Compound	Case	Method	Remark	Segregation energy from the film's middle (negative if favorable) [eV per Ce]
free-standing ZrO₂ slab (parent phase: tetragonal P42/nmc, orientation: (101), cation layers: 6)	indexed on a 3.6 × 3.6 × 5.2 Å cell, bare, doped with 1 Ce for Zr per 45 Å² cell, dopants in the outermost cation layer	r²SCAN on r²SCAN+rVV10 geometries	the same calculation in r2SCAN+rVV10 missed its lab check	-1.005